Computed values

According to LDA, the (100) surface of Mo2Re (Fmmm) (6.2 Å film) has a workfunction of 4.34 eV. According to PBE+D3(BJ)-ATM, SrAuAs (Cmcm) (under +3% of biaxial strain in the (10-10) plane (on the ordered crystal's own axes)) has a calculated energy of the lowest unoccupied state relative to the highest occupied state of 0.000 eV. According to SevenNet-0 (machine-learned potential), Bi₃GaO₆ (R3) has a bulk elastic modulus of 79 GPa. According to PBE, the (100) surface of TaMoN (P4/nmm) (7.7 Å film) has an electronic density of states near the Fermi level (within about 0.2 eV) of 0.689 states/eV per atom. According to PBE, a (110) slab of L10 NiCu (7.0 Å film) has a surface energy γ of 2.15 J/m2. At the MACE-MPA-0 (machine-learned potential) level, a neutral vacancy on the O sublattice (next to 6 Mg) in Mg₂ZnO₃ (C2/m) (under -1% of biaxial strain in the (11-20) plane ({110} on the underlying cubic axes), 24-atom cell, from the pure elements) shows a ΔEf of 7.41 eV. At the PBE+D3(BJ) level, Sn₂GeSe₆ (P3̄1m) shows a lowest q = 0 optical phonon frequency ν_opt (minus sign if imaginary) of 48.84 cm⁻¹. At the r2SCAN level, ZrCrCN (P3m1) shows a magnetization M of 0.55 μ_B/atom. According to PET-OMat-S+D3(BJ) (machine-learned potential), a neutral P-on-Ga antisite (next to 3 As and 1 P) in Ga₂Al₃P₃As₂ (Cm) (30-atom cell, from the pure elements) has a ΔEf of 2.41 eV. According to LDA, LaAu (Cmcm) has an electronic density of states near the Fermi level (within about 0.2 eV) of 0.752 states/eV per atom and a mean Fermi velocity ⟨vF⟩ of 4.380 10⁵ m/s. At the LAK level, In replacing Al in 3C-aluminum nitride (1 in 27) (remark: doubtful: it includes the strain energy of another functional's geometry) shows a substitution energy of 3.64 eV. According to r2SCAN, Li₂Ga₂SO₃ (Pc) (remark: doubtful: it includes the strain energy of another functional's geometry) has an alloy formation enthalpy from the Pna21 parent compounds LiGaO₂ and LiGaS₂ of 63.86 meV/atom.